Simulation summary

[r2SCAN] Ba2Al6SnTe12 [P4/n, tetragonal]: magnetic moment per atom = 0.00 μB per atom
[PBEsol] TiNb4O5 [R-3m]: G = 151 GPa, Young's modulus (Y) = 378 GPa
[r2SCAN+D4] hexagonal Sb2Te: K0 = 37 GPa
[r2SCAN+U] Cs5NiO2(O2)2 [P1]: K0 = 27 GPa
[HSE06] BeB10C4 [C2, monoclinic]: calculated energy gap = 2.12 eV
[r2SCAN+U] InMoO3 [R3c]: mass per unit volume = 6.89 g/cm³
[Boltzmann equation in PET-MAD, on a structure that the potential relaxed and DFT didn't] CuAuInAlTe4 [I-4], temperature: 300: avg. phonon linewidth/frequency (300 K, BTE, ML potential) = 13.34 %
[r2SCAN, of the electrons alone, at long wavelengths] TlBaTiNbO6 [R3m, rhombohedral]: birefringence magnitude = 0.139, optical refractive index = 2.396